Simulation summary

Crystal & Symmetry & Functional & K/G & Longitudinal sound velocity [km/s] & Shear-wave speed c$_{s}$ [km/s] & Average speed of sound [km/s] & Debye temperature θ$_{D}$ [K] & Amorphous limit of the lattice thermal conductivity [W/m-K] \\
\hline
LaNaO$_{6}$Se$_{2}$ & P2$_{1}$/c & DFT (r2SCAN) & 1.89 & 4.46 & 2.48 & 2.76 & 336 & 0.87 \\